r²SCAN predicts that tetragonal Hf2Ge (space group I4/mcm, #140) has a mean on site force constant (Hf) of 171 N/m and a mean on site force constant (Ge) of 175 N/m.
r2SCAN+rVV10 gives PbAl(OH)2F3 (space group P-1) a mean on site force constant (Pb) of 111 N/m, a mean on site force constant (Al) of 369 N/m, a mean on site force constant (O) of 416 N/m, a mean on site force constant (H) of 260 N/m and a mean on site force constant (F) of 120 N/m.
r2SCAN+rVV10 predicts that stannite Cu2HgSiTe4 (space group I-42m, #121) has a mean on site force constant (Cu) of 71 N/m, a mean on site force constant (Hg) of 63 N/m, a mean on site force constant (Si) of 169 N/m and a mean on site force constant (Te) of 130 N/m.
r²SCAN gives Y3NbO7 (space group C2221) a mean on site force constant (Y) of 214 N/m, a mean on site force constant (Nb) of 464 N/m and a mean on site force constant (O) of 191 N/m.